First-principles data

[r2SCAN] orthorhombic Pb₅Zr₂Ti₃O₁₅ (PZT 40/60) (Pmm2, orthorhombic): net spin moment = 0.00 Bohr magnetons per atom
[PBEsol] CsTlPb (Cm): net spin moment = 0.00 Bohr magnetons per atom
[QSGW with the vertex] tetragonal ZnMgS₂ (P4̄m2, tetragonal): vertex-corrected QSGW band gap = 4.63 eV, minimum vertical gap Eg,dir at the vertex-corrected QSGW level = 4.63 eV
[r2SCAN] Ba2ScSbO6 (Fm-3m): lattice contribution to the thermal conductivity along a at room temperature (Boltzmann transport, r2SCAN functional) = 8.98 W/(m·K), phonon thermal conductivity along b at room temperature from r²SCAN Boltzmann transport calculations = 8.98 W/(m·K), lattice thermal conductivity along the c axis at room temperature (BTE, r2SCAN) = 8.98 W/(m·K), Λ50 at room temperature (phonon BTE, r2SCAN) = 63.3 nm, isotropic average of the lattice thermal conductivity tensor at room temperature without isotopic disorder (phonon Boltzmann equation, r2SCAN meta-GGA) = 9.02 W/(m·K), Γ_4ph/Γ_total of heat-carrying phonons at room temperature (r2SCAN, BTE) = 6.4 %